Simulation summary

formula & symmetry & system & functional & volume [Å³/atom] \\
\hline
titanium cobalt silicide (Ti3CoSi4) & Pmmm & at 16 GPa & GGA-PBE & 12.5 \\